Calculated properties

When the reaction Ru(dmbd)(CO)2* → Ru(dmbd)(CO)* + CO* on Ru(0001) (dmbd: 2,3-dimethylbutadiene) is calculated with rev-vdW-DF2, the length of the breaking Ru-C bond in the transition state is 3.05 Å, the absolute value of the transition-state imaginary frequency, frozen slab is 36 cm-1, the transition-state net Bader charge of the adsorbate is -0.37 e and the ZPE correction to the forward barrier is -0.01 eV.
When a surface O atom (bonded to 2 Al, and to Si of the adsorbate; 0.1 Å above the adsorbate-free surface's top heavy atom; one of 2 alike) beside the adsorbed product of the step O-H* + O-SiHCl2* → (O)2SiHCl* + HCl (earlier: SiHCl3 binds at O-H and loses Cl as HCl) on hydroxylated alpha-phase Al2O3 (0001) with 15.3 × 10¹⁴ bridging OH groups per cm² (0.73 nm⁻² coverage) is calculated with PBEsol ΔSCF on r²SCAN+rVV10 geometries (remark: its lab check passed, but had no case like this; the product may have lower forms), the BE(O 1s) relative to E_vac of the surface prior to adsorption (single-line experimental calibration) is 535.06 eV and the O 1s binding energy shift relative to the substrate peak is 0.72 eV.
When *SiF3I → *SiF3 + *I on the Ni/Si-terminated NiSi(111) facet is calculated with RPBE//rev-vdW-DF2 (remark: the reactant is unbound in this method, so this means little), the activation barrier relative to the adsorbed reactant is 0.48 eV.
We ran LAK on r²SCAN geometries on a Zn atom (bonded to 4 O at 1.89 to 2.08 Å) in amorphous InGaZnO4 (a-InGaZnO4) (defect-free quenched configuration #8) (remark: such values missed their lab check; a learned potential made the glass) and found that its QCC C_Q for Zn-67 is 21.7 MHz.
When the aqueous equilibrium [Ti(C6H4O2)(OH)2(H2O)2] ⇌ [Ti(C6H4O2)(OH)3(H2O)]⁻ + H⁺ (ligand, in any protonation state: catecholate) is calculated with r²SCAN-D4/SMD//B3LYP-D4 with no outer waters and a literature proton hydration energy (remark: the same calculation in ωB97M-V/SMD missed its lab check; the method's mean absolute error on like measurements is 4.0 log units), the negative base-10 logarithm of the acid dissociation constant at 25 °C is 4.4.
When a free pair of neutral potassium and titanium atoms (lowest electronic state found, unrestricted calculation) is calculated with scalar-relativistic r²SCAN, the N↑ − N↓ at 1.1 Å separation is 3, the N↑ − N↓ at 1.2 Å separation is 3, the N↑ − N↓ at 1.3 Å separation is 3, the N↑ − N↓ at 1.4 Å separation is 3, the N↑ − N↓ at 1.5 Å separation is 3 and the N↑ − N↓ at 1.6 Å separation is 3.
When the dissociation of SiH2Br* into SiH2* and Br* on Si-terminated hexagonal MoSi2(10-11) is calculated with optB88-vdW//rev-vdW-DF2 (remark: not checked against measurements; the surface itself rearranges), the ΔE_rxn (species adsorbed separately) is -0.61 eV.
We ran DD-RSH-CAM on a carbon interstitial defect (C_i) in Dy2O3 (Ia-3) (remark: a lower state may be missing; the host's gap may be too wide; this method missed its lab check; 4f levels left out) and found that its trap level Et − Ev (4+/2+) is 3.46 eV, its trap depth Ec − Et (4+/2+) is 3.28 eV, its trap level Et − Ev (2+/+) is 4.16 eV, its trap depth Ec − Et (2+/+) is 2.57 eV, its trap level Et − Ev (-/2-) is 5.66 eV and its trap depth Ec − Et (-/2-) is 1.08 eV.
When an O atom (bonded to 3 In; 3.26 Å from the defect) at interstitial H (charge +1; as a hydroxyl; nearest metals Ga at 2.4 Å, In at 2.6 Å, In at 2.9 Å, In at 3.1 Å and In at 3.3 Å) in amorphous mixed oxide of indium, gallium and zinc in the atomic proportions 10:1:1 is calculated with DFT (r2SCAN) (remark: not checked against measurements; a learned potential made the glass; includes a lasting rearrangement of the glass; without the cell's charged background, about 0.2 eV higher per unit of positive charge; with the core hole its sign may differ), the O 1s binding energy shift in the initial-state approximation, relative to the O mean in the pristine film is -0.14 eV and the initial-state chemical shift of the O 1s XPS binding energy from the same atom's defect-free value is 0.43 eV.
We ran r²SCAN+rVV10//rev-vdW-DF2 on the reaction of adsorbed W(CH3) with adsorbed H to give adsorbed W and adsorbed CH4 on the (110) surface of tungsten (remark: the same calculation in rev-vdW-DF2 missed its lab check; only an estimate, as no saddle converged) and found that its ΔE‡ from the separately adsorbed reactants is 0.95 eV.
We ran transition-state theory on ωB97M-V//r²SCAN+rVV10 on the reaction [C2H2N3]* + HfCp(NMe2)3 → NMe2* + [C2H2N3]Hf(C5H5)(NMe2)2 (HfCp(NMe2)3 = (cyclopentadienyl)tris(dimethylamido)hafnium) at a full inhibitor layer of 1,2,4-triazole (bound by triazole + OH* → C2H2N3* + H2O; 3.4 per nm²) on amorphous SiO2 with 4.1 OH per nm² (1.45 nm² cell, gas at 10 Pa) (remark: not checked against measurements; a higher saddle may lie on the way; an unconfirmed saddle; one patch of a glass that a learned potential made; the by-product is still bonded; the separated products may be too high; the slab has a lower form; with estimated vibrations) and found that its log10 of the net rate per site in s⁻¹ at 150 °C, ignoring competing reactions is 3.5, its log10 of the net rate per site in s⁻¹ at 250 °C, ignoring competing reactions is 2.1 and its log10 of the net rate per site in s⁻¹ at 350 °C, ignoring competing reactions is 1.2.
We ran transition-state theory on rev-vdW-DF2//r²SCAN+rVV10 on tetrakis(dimethylamido)hafnium adsorbed on a full inhibitor layer of trimethoxy(propyl)silane (bound by Si(nPr)(OMe)3 + H* → SiC5H13O2* + CH4O; 1.8 per nm²), less one molecule per cell, on TiN(111) + 1 ML O (next-layer N sites) + 1/3 ML H (on O) (supercell area 1.62 nm², p_gas = 10 Pa) (remark: not checked against measurements; with estimated vibrations) and found that its base-10 logarithm of the equilibrium fractional coverage of the intact adsorbate at 250 °C, without reactions is -7.4.
We ran HSE06-D3//r²SCAN+rVV10 on MoO2Cl2 adsorbed on hydroxylated β-Ga2O3(010), with 5.8 terminal OH and 5.8 bridging OH per nm² (coverage 0.73 per nm², intact) (remark: not checked against measurements) and found that its energy of adsorption, negative when adsorption is favorable is -1.70 eV.
When Ca,O-codoped wurtzite AlN with 8.33% of the cation sites occupied by Ca and 8.33% of the anion sites by O (cell and ions relaxed to zero stress, single Al44Ca4N44O4 SQS cell) is calculated with r²SCAN+rVV10 (remark: this method missed its lab check), the electronic dielectric constant in the basal plane is 4.21 and the ε∞,∥ is 4.38.
When a complex of a tellurium substitutional and a vacancy (TeSi–VSi) in diamond cubic Si (overall spin moment 1 μB when the defect charge is -1, 0 μB when it is -2) is calculated with DD-r²SCAN (remark: it has rearranged away from the named sites; one vibration describes it poorly; such values missed their lab check), the dimensionless Huang–Rhys coupling constant S for the defect relaxing in charge state -1 from its charge -2 geometry is 34, the ħω_eff, charge state q = -1, along the -1/-2 configuration coordinate is 8 meV, the dimensionless Huang–Rhys coupling constant S for the defect relaxing in charge state -2 from its charge -1 geometry is 46, the ħω_eff, charge state q = -2, along the -1/-2 configuration coordinate is 7 meV and the luminescence band width at 0 K for capture of a hole by the defect with charge -2 is 0.03 eV.
We ran rev-vdW-DF2//r²SCAN+rVV10 on the removal of one surface atom as HfBr4(g) on HBr-adsorbed a-HfO2 (10.0 HBr/nm², initially bare surface) (surface unit cell of 1.20 nm²) (remark: not checked against measurements; a rebuilt layer, which a real surface needn't reach; an upper bound; one patch of a glass that a learned potential made) and found that its energy required for removal at the least strongly held site found, any ligands being taken from the surface is 1.35 eV.